{"compound": "wurtzite GaN", "space_group": "P63mc", "system": "Mn_Ga–V_Ga center, charge -2, spin 3/2, about Cs symmetry, nucleus: Ga with 4 N at 1.85 to 1.98 Å, 3.17 Å from the atom with the most spin, mean of 2 alike", "method": "DD-PBE0 on HSE06 geometries", "remark": "may be spin-contaminated", "⁶⁹Ga quadrupole coupling constant [MHz]": -31.6, "spin density integrated over the atom's Voronoi cell [electrons]": 0.010}